Calculated properties

In7AlP8 [Fmm2] by WC → calculated largest gap near E$_{F}$ 0.739 eV, calculated energy separation between the highest filled and lowest empty states 0.739 eV
tetragonal Li$_{2}$InAlSe$_{4}$ [I$\bar{4}$2m], neutral V$_\text{Li}$, supercell of 40 atoms by DFT-HSE06 → calculated largest gap near E$_{F}$ 2.091 eV, calculated energy separation between the highest filled and lowest empty states 0.000 eV, total magnetic moment per cell 1 Bohr magnetons, largest atomic spin magnetic moment 0.134 Bohr magnetons
orthorhombic RaPdO$_{2}$ [Cmcm] by DFT-PBEsol → calculated largest gap near E$_{F}$ 0.628 eV, calculated energy separation between the highest filled and lowest empty states 0.628 eV
triclinic Bi$_{4}$Ta$_{2}$O$_{11}$ [P$\bar{1}$] by DFT (LDA) → calculated largest gap near E$_{F}$ 2.815 eV, calculated energy separation between the highest filled and lowest empty states 2.815 eV